Simulation summary

| Crystal | Space group | Method | Co–Cl nearest-neighbor distance [Å] | K–Cl nearest-neighbor distance [Å] |
|---|---|---|---|---|
| K<sub>2</sub>Co<sub>2</sub>Cl<sub>7</sub> | P2<sub>1</sub> | r2SCAN+U+rVV10 | 2.22 | 3.03 |